Compound	System	Functional	Remark	Result
Sc-doped wurtzite AlN with Sc on 25% of cation sites	(0001) film, εxx = εyy = -2%, single SQS cell (Al36Sc12N48), lowest unconstrained switching pathway found, 48 f.u. switched	HSE06 on r2SCAN+rVV10 geometries	-	calculated energy gap (at the transition state) 4.74 eV
polar Pca2₁ phase of Hf0.5Zr0.5O2 with 3.12 cat.% Ca and compensating vacancies on 1.56% of O sites	(111) growth plane, -2% biaxial strain, disorder represented by a single quasi-random Zr16Hf15CaO63 supercell	HSE06 on r2SCAN+rVV10 geometries	not checked against measurements	calculated energy gap (counting any defect levels) 5.18 eV
layered hexagonal Al0.67Sc0.33N alloyed with Gd (16.7% of the cation sublattice), flat layers imposed	stress-free, Al24Sc16Gd8N48 SQS supercell, one configuration	HSE06 on r2SCAN+rVV10 geometries	this method missed its lab check; 4f levels left out	calculated energy gap (counting any defect levels) 1.95 eV
Al,Ga-codoped polar orthorhombic (Pca2_1) ZrO2 with Al on 6.25% and Ga on 6.25% of the cation sites and compensating vacancies on 3.12% of the O sites	stress-free, Zr28Al2Ga2O62 SQS supercell, one configuration	HSE06	not checked against measurements; the polar phase is strongly distorted	calculated energy gap (counting any defect levels) 5.49 eV